DFT results

According to r²SCAN, PaYAs₂ (P6₃/mmc, hexagonal) has a magnetic moment of 0.00 Bohr magnetons per atom.
According to r²SCAN, V₇S₈ (C2/m, monoclinic) has a cell volume per atom of 16.2 Å3/atom.
At the r2SCAN+rVV10 level, TlScAs₂O₈ (I4̄m2, tetragonal) shows a cell volume per atom of 12.2 Å3/atom.
At the HSE06 level, CuHf2N3 (R-3m) shows a calculated Eg of 2.42 eV.
According to r²SCAN, the (112) surface plane of Bi₂RhNiY₂ (P4̄m2, tetragonal) (no spin) has a work function Φ of 3.71 eV.
According to r2SCAN+rVV10, Bi₁₇RhMg₁₈CaNa₁₇ (Pmm2, orthorhombic) has a ΔHf of -0.47 eV per atom.
At the HSE06 level, ZnCdO₂ (Pna2₁, orthorhombic) shows a calculated Eg of 1.62 eV.
According to an optimally tuned hybrid (PBE-based), beta-PbO (Pbcm, orthorhombic) has a tuned short-range Fock exchange fraction α of 16.8 % and a Wannier spread Ω of the orbital used for tuning of 2.97 Å².
At the HSE06 level, V₂Bi₂₄O₄₁ (P222, orthorhombic) shows a calculated band gap with SOC of 2.48 eV.
At the r²SCAN level, MnN (R3̄c, rhombohedral) shows a ΔHf of -0.40 eV per atom.
According to HSE06, VGd₄O₄Se₃ (P2/m, monoclinic) has a calculated minimum direct band gap of 2.21 eV and a calculated band gap with SOC of 2.15 eV.
At the r²SCAN level, Li₂₄V₈O₃₃ (Cm, monoclinic) shows a ΔHf of -2.49 eV per atom.
According to r2SCAN+rVV10, against HSE06's band edges, the hydrogen interstitial (Hᵢ) in KSiB₃ (R3̄m, rhombohedral) has a donor ionization energy of 1.05 eV, a depth of the deepest CTL from the closest band edge of 1.05 eV and a ΔE_form(H_i, q = +1) at the VBM of -0.04 eV.
At the r²SCAN level, NiLuB₄ (I4/mmm, tetragonal) shows a cell volume per atom of 9.7 Å3/atom.
According to r²SCAN, AlMn₁₀Si₉N₂₀ (I4̄, tetragonal) has a magnetic moment of 0.01 Bohr magnetons per atom.
At the r2SCAN+rVV10 level, antiperovskite InNi₃N shows a density of 9.05 g/cm³, an E_compound − E_competing phases of -46 meV/atom, an atomization energy per atom of 4.61 eV per atom and a DOS at the Fermi level of 0.30 per eV per atom.